Calculated properties

With DFT (r2SCAN), we obtain for solute Os atoms in nickel monoaluminide (space group #221) (rich limits set by the pure elements or spontaneous vacancies, ignoring other compounds) (remark: this method missed its lab check; this route is in doubt) an equilibrium activation energy of diffusion by Al vacancies, from its most stable site (Ni-rich) of 3.68 eV and an equilibrium activation energy of diffusion by Al vacancies, from its most stable site (Al-rich) of 6.85 eV.
Calculations on the gas-phase ion-pair formation e⁻ + Co(EtCp)F → Co(EtCp)⁺ + F⁻ + e⁻ with ωB97M-V//ωB97X-D3(BJ) (remark: not checked against measurements) yield a thermochemical threshold energy at 0 K of 8.58 eV.
Calculations on the (In_Ge–F_i) defect complex in germanium (at the measured lattice, charge 0, C1 but nearly Cs symmetry, atom: the defect's F, with 1 Ge and 1 In as neighbours) with DFT (r2SCAN) (remark: the cell may be too small) yield a single-atom (Einstein) wavenumber (stiffest axis, with all other atoms held) of 521 cm-1, a single-atom (Einstein) wavenumber (middle axis, with all other atoms held) of 227 cm-1 and a single-atom (Einstein) wavenumber (softest axis, with all other atoms held) of 107 cm-1.
Calculations on the reaction Cu(hfac)(cod)(g) + 1/2 [AlCl3]2(g) + 10 H2(g) → CuAl(s) + cod(g) + CH3CCH(g) + C2H4(g) + 3 HCl(g) + 2 H2O(g) + 6 HF(g) (cod: 1,5-cyclooctadiene, hfac: hexafluoroacetylacetonate) with optB88-vdW//rev-vdW-DF2 (remark: this method missed its lab check, putting depositions too far uphill) yield an electronic reaction energy of 1.13 eV, a reaction free energy with each gas at 1 bar (200 °C) of -0.76 eV, a reaction free energy with each gas at 1 bar (300 °C) of -1.37 eV and a reaction free energy with each gas at 1 bar (400 °C) of -1.96 eV.
Calculations on one Cl2 molecule on free-standing monolayer h-BN with a triangular 16-atom hole (ten B and six N) whose 12 rim atoms are replaced by O (the relaxed defect's two sides differ, and one is called the upper) with RPBE-D3(0) on r2SCAN+rVV10 geometries (remark: r2SCAN+rVV10 missed its lab check on the few such cases measured) yield an adsorption energy (in its physisorption well on the way in from above, negative if bound) of -0.201 eV.
With DFT (PBEsol), we obtain for Al0.67Sc0.33N in the sodium chloride structure with Hf occupying 8.33% of the cation positions and C occupying 8.33% of the anion positions (stress-free, one quasi-random Al28Sc16Hf4C4N44 cell) (remark: the same calculation in r2SCAN+rVV10 missed its lab check) an energy relative to the wurtzite phase of 7.9 meV per formula unit.
Calculations on Au_Ge in cristobalite-like germanium(IV) selenide (space group #122) with hybrid DFT (HSE06) (remark: a charge may not be stable; a further charge may be stable) yield a lowest stable charge of -3 e.
Calculations on an O atom (neighbours Ga at 1.84 Å (which has 4 O), In at 2.10 Å (5 O), In at 2.11 Å (5 O)) in amorphous oxide of In and Ga in the atomic ratio 2:1 (defect-free, quenched sample 8, 1 eV broadening, energy scale calibrated to ZnO's measured peak) with r2SCAN with half a core hole (remark: not checked against measurements; a learned potential made the glass) yield a peak cross-section of the O K-edge absorption (the only peak) of 1.11 Mb.
Calculations on a surface O atom (bonded to 3 Mo, and to Si of the adsorbate; 0.2 Å above the adsorbate-free surface's top heavy atom) beside reacted SiH2(NEt2)2 (split into C8H21N2Si (on O) and H (on Mo)) on half-monolayer (2×1) phase of O in triply coordinated sites on Mo(110) (coverage 0.55 per nm²) with RPBE ΔSCF on r2SCAN+rVV10 geometries (remark: its lab check passed, but had no case like this; other products may be lower) yield a core-level O 1s binding energy (from the Fermi level, calibrated to one measured line) of 531.32 eV.
With hybrid DFT (HSE06), we obtain for Si on As's site next to a vacancy of As in zinc-blende GaAs (space group F-43m) (charge -1, spin 1/2, about C1 symmetry, nucleus: Si with 4 Ga at 2.35 to 2.41 Å, part of the defect, 4.6 Å from the atom with the most spin) (remark: this charge is never the stable one; the isotropic part lacks core polarization) a principal ²⁹Si hyperfine value (smallest in size) of -0.54 MHz, a principal ²⁹Si hyperfine value (middle in size) of 0.64 MHz and a principal ²⁹Si hyperfine value (largest in size) of 0.65 MHz.
Calculations on Ni_Zr in tetragonal zirconium(IV) oxide with DD-RSH-CAM (remark: less sure for a partly filled d or f shell; this method missed its lab check) yield a transition level above valence band (+1/-2) of 2.22 eV and a transition level below conduction band (+1/-2) of 4.42 eV.
With rev-vdW-DF2, we obtain for an isolated Ni adatom on single-layer MoSe2 (remark: the same calculation in r2SCAN+rVV10 missed its lab check on barriers) a hopping diffusion barrier in the easiest direction of 0.883 eV.
With harmonic transition-state theory on rev-vdW-DF2, we obtain for the reaction Ru(cymene)(tmm)* → Ru(cymene)* + tmm* on Ru(0001) precovered with 7.5 O per nm² (1.59 nm² cell, cymene: p-cymene, tmm: trimethylenemethane) (remark: this method missed its lab check on clean surfaces' barriers; any barrier to entering the layer is left out; only an estimate, as no saddle converged; may be too fast, as any rise to the separated fragments isn't counted) a log10 of the reaction probability per collision from the gas (300 °C, if the layer doesn't block it) of 0.0.
With r2SCAN + harmonic transition-state theory, we obtain for an oxygen vacancy close to the interface between amorphous SiO2 and (-201) β-Ga2O3 (1.7 Å into the β-Ga2O3 from interface 1, total charge 0, reaction: the O vacancy + H2 → 2 H on its cations) (remark: one path at one site in one model; the start was held apart, and is no minimum; only H's modes are counted, with one too many at the saddle; no tunnelling; not checked against measurements) a kinetic isotope effect on the forward rate, hydrogen over deuterium (at 125 °C) of 1.5 and a kinetic isotope effect on the forward rate, hydrogen over deuterium (at 400 °C) of 1.4.
With HISS, we obtain for N_O with added H near the a-SiO2/a-InGaZnO4 interface (3.0 Å into the amorphous InGaZnO4 from interface 1) (remark: one site in one model; a metastable level in HSE06; the glass itself may hold the carrier; the passivant doesn't stay bonded at the defect; includes a wider rearrangement of the stack; the same calculation in HSE06 missed its lab check) a transition level above valence band of amorphous InGaZnO4 (+2/+1) of 2.56 eV.
With binary-encounter-Bethe (BEB) theory on G0W0 levels//ωB97X-D3(BJ), we obtain for gaseous NbF5(thf) (name: pentafluoro(tetrahydrofuran)niobium) (remark: not checked against measurements) a total electron-impact ionization cross section at 100 eV of 21.4 Å², a total electron-impact ionization cross section at 200 eV of 18.6 Å², a total electron-impact ionization cross section at 500 eV of 11.8 Å² and a total electron-impact ionization cross section at 1000 eV of 7.38 Å².
Calculations on Hf substituting for Si near the interface of orthorhombic-phase Hf0.5Zr0.5O2(100) on amorphous SiO2 (1.2 Å into the amorphous SiO2 from interface 2, at a site bonded to 4 O) with DFT (r2SCAN) (remark: one site in one model; shallow levels aren't counted; its rebonding leaves an atom further out short of a bond) yield a stable charge with the Fermi level at the VBM of orthorhombic Hf0.5Zr0.5O2 of 2 e and a stable charge with the Fermi level at the CBM of orthorhombic Hf0.5Zr0.5O2 of 0.00 e.
With LAK on r2SCAN geometries, we obtain for anatase-phase TiO2 (space group I41/amd) with 3.12% of the O atoms replaced by F (1.8×10²¹ cm⁻³) (periodic array of neutral dopants, at the undoped r2SCAN lattice, no spin-orbit coupling) (remark: not checked against measurements) a theoretical band gap of the undoped host of 2.740 eV.
With LAK on r2SCAN geometries, we obtain for the 4H polytype of SiC (P6₃mc) in which thallium occupies 1.56% of the carbon sites (7.6×10²⁰ dopants per cm³) (periodic array of neutral dopants, site beside 4 Si (hexagonal), at the undoped r2SCAN lattice, site symmetry 3m, no spin-orbit coupling) (remark: not checked against measurements; another form is close in energy, and other methods may prefer it) a shift on doping of the lowest level into which the conduction band edge splits (minority spin) of -0.217 eV, a spectral weight of the lowest level into which the conduction band edge splits (minority spin) of 20 %, a shift on doping of the second-lowest level into which the conduction band edge splits (minority spin) of 0.008 eV, a spectral weight of the second-lowest level into which the conduction band edge splits (minority spin) of 9 %, a shift on doping of the third-lowest level into which the conduction band edge splits (minority spin) of 0.065 eV and a spectral weight of the third-lowest level into which the conduction band edge splits (minority spin) of 64 %.
Calculations on the surface reaction Pt(CH2CHCH2)* + O* ⟶ Pt(CH2CCH2)* + OH* on the Pt(111) slab with rev-vdW-DF2 yield a C-H distance in the transition state (breaking bond) of 1.33 Å, a H-O distance in the transition state (forming bond) of 1.30 Å, a magnitude of the transition state's imaginary frequency (rigid slab) of 1403 cm-1, a net Bader charge on the adsorbate in the transition state of -0.50 e and a zero-point correction to the forward barrier of -0.19 eV.
Calculations on the (Nb_Hf–N_i) defect complex in m-hafnium(IV) oxide (charge +1, spin 1/2, about C1 symmetry, nucleus: Hf with 6 O at 2.03 to 2.24 Å and 1 N at 2.21 Å, 2.21 Å from the atom with the most spin) with PBEsol on HSE06 geometries (remark: hardly checked against measurements for such a metal; this charge is never the stable one; the isotropic part lacks core polarization) yield an isotropic ¹⁷⁷Hf hyperfine coupling a of 9.31 MHz and an axial ¹⁷⁷Hf hyperfine coupling b (A∥ = a + 2b) of 1.46 MHz.
With r2SCAN+rVV10, we obtain for tetragonal (P42/nmc) ZrO2:Tb with Tb at a cation-site fraction of 18.8% and compensating V_O at an O-site fraction of 4.69% (stress-free, one quasi-random Zr26Tb6O61 cell) (remark: nearer to cubic than to tetragonal) an effective coordination number of Tb of 7.8, a mean bond length of Tb of 2.341 Å, an effective coordination number of Zr of 6.7, a mean bond length of Zr of 2.157 Å, an effective coordination number of O of 3.5 and a mean bond length of O of 2.183 Å.
With r2SCAN ΔSCF on r2SCAN+rVV10 geometries, we obtain for a surface Ta atom (bonded to 10 Ta, and to Si and I of the adsorbate; 0.1 Å above the adsorbate-free surface's top heavy atom) beside reacted SiH2I2 (split into SiH (on Ta), H (on Ta) and 2 × I (on Ta)) on bare Ta(110) surface (coverage 0.81 per nm²) (remark: its lab check passed, but had no case like this; other products may be lower) a core-level Ta 4f7/2 binding energy (from the Fermi level, calibrated to one measured line) of 22.19 eV, a core-level Ta 4f7/2 binding-energy shift (relative to the substrate's own line) of 0.63 eV, an initial-state part of the Ta 4f7/2 shift (relative to the substrate's own line) of 0.72 eV and a final-state (screening) part of the Ta 4f7/2 shift (relative to the substrate's own line) of -0.09 eV.
Calculations on aluminium arsenide (space group #216) (in tension along [221], other stresses relaxed) with DFT (r2SCAN) yield a shortest Al-As distance (among the unstrained crystal's neighbours, at the highest stress) of 2.45 Å and a longest Al-As distance (among the unstrained crystal's neighbours, at the highest stress) of 2.84 Å.
With HSE06+D3(BJ)//r2SCAN+rVV10, we obtain for Rh_2 supported on CH3-passivated Si(111), every top-layer Si atom capped by a single CH3 (lowest form found, unreacted with the surface) (remark: the same calculation in r2SCAN+rVV10 missed its lab check; may include a change of the surface itself; an atom lies within the surface; the lowest form lies wholly beneath the top layer) a binding energy per atom against isolated adatoms (positive if bound) of 0.47 eV, an energy to detach one atom as an isolated adatom of 0.94 eV and a binding energy per atom against free atoms (positive if bound) of 4.71 eV.
Calculations on Zn on Ge's site in rutile GeO2 (space group P42/mnm) (charge -1, spin 1/2, about D2h symmetry, nucleus: Ge with 6 O at 1.87 to 1.91 Å, 5.74 Å from the atom with the most spin, mean of 2 alike) with hybrid DFT (HSE06) (remark: the isotropic part lacks core polarization) yield an isotropic ⁷³Ge hyperfine coupling a of 1.04 MHz and an axial ⁷³Ge hyperfine coupling b (A∥ = a + 2b) of -0.01 MHz.
Calculations on Rh_Si in 4H-carborundum (4H polytype, charge 0, spin 1/2, on the hexagonal site of Si, about Cs symmetry, nucleus: Rh with 4 C at 1.98 to 2.06 Å, part of the defect and with the most spin) with DD-PBE0 on HSE06 geometries yield a net spin on the atom (in its Voronoi cell) of 0.397 electrons.
Calculations on the gas-phase oxidative addition TaHCp2 + GeH4 → TaH2(GeH3)Cp2 with ωB97X-D3(BJ) yield a Ge-H distance (broken bond, in the product) of 2.48 Å, a Ge-H Mayer bond order (broken bond, in the product) of 0.03, a Ta-Ge distance (new bond in the product) of 2.64 Å, a Ta-Ge Mayer bond order (new bond in the product) of 0.98, a Ta-H distance (new bond in the product) of 1.75 Å and a Ta-H Mayer bond order (new bond in the product) of 0.86.
With HSE06 on r2SCAN+rVV10 geometries, we obtain for Y-doped monoclinic Hf0.75Zr0.25O2 (P21/c) with Y on 12.5% of cation sites and charge-compensating vacancies on 3.12% of O sites (stress-free, one quasi-random Hf21Zr7Y4O62 cell) (remark: not checked against measurements) an energy relative to the polar Pca21 phase of -41.6 meV per formula unit.
With harmonic transition-state theory on optB88-vdW//rev-vdW-DF2, we obtain for the reaction Br2* → 2 Br* on Mo/Si-terminated tetragonal MoSi2(110) (remark: the same calculation in rev-vdW-DF2 missed its lab check on barriers; no saddle, as the path falls straight to the products; a reactant or product has no intact minimum) a log10 of the backward rate constant in s⁻¹ (300 °C, per site at unit coverages) of -10.3.
Calculations on the band of the Ge-O stretch of OH bonded to Ge (one mode per cell) at the reacting site before the step Ge-O-H* + Hf(NMe2)4 → Ge-O-Hf(NMe2)3* + HNMe2 (earlier: GeCl4 binds at O-H and loses Cl as HCl, then H2O replaces the grafted group's Cl with OH, releasing HCl (three times)) on (101)-oriented alpha-cristobalite SiO2 with 4.9 Q3 Si-OH surface sites per nm² (1.6 nm² cell) with r2SCAN+rVV10 (remark: such values missed their lab check in r2SCAN+rVV10) yield a harmonic wavenumber of 732 cm-1 and a harmonic wavenumber with D in place of H of 719 cm-1.
Calculations on an In atom (with a share of the trapped electrons; neighbours O at 2.13, 2.13, 2.15 and 2.53 Å; nearest metal In at 2.84 Å; 2.26 Å from the defect) at an O vacancy holding one H (charge -1; as H on metal; the missing O was bonded to 4 In; nearest metals In at 2.0 Å, In at 2.2 Å, In at 2.3 Å, In at 2.6 Å and Zn at 3.5 Å) in amorphous oxide of In and Zn in the atomic ratio 2:1 with DFT (r2SCAN) (remark: not checked against measurements; a learned potential made the glass; it may ionize in a larger cell; metals trap two of the electrons, and in HSE06 such forms are almost never as stable as charge +1; without the cell's charged background, about 0.2 eV higher per unit of positive charge; with the core hole its sign may differ) yield an initial-state In 1s binding-energy shift (relative to its element's mean in the defect-free film) of 0.27 eV and an initial-state In 1s binding-energy shift (relative to the same atom without the defect) of 0.16 eV.